## KInTi₂O₆ (I4̄2m, #121), P = 4 GPa
PBE results
a: 5.400 Å
cell length c: 7.787 Å
ρ: 5.055 g cm⁻³
mean nearest-neighbour (NN) spacing: 2.057 Å
K-site bond length averaged over the 12 nearest neighbours: 2.754 Å

## HfFeIn (P2₁/m, #11)
PBE results
a: 6.918 Å
lattice parameter b: 3.509 Å
cell length c: 8.927 Å
β angle of the conventional unit cell: 90.20 deg

## VMo2As (I-42m)
PBE results
a: 9.920 Å
cell length c: 4.881 Å

## InCu₃O₂ (Pmma, #51)
PBE results
a: 7.067 Å
lattice parameter b: 5.854 Å
cell length c: 4.660 Å
ρ: 5.813 g cm⁻³
mean nearest-neighbour (NN) spacing: 1.953 Å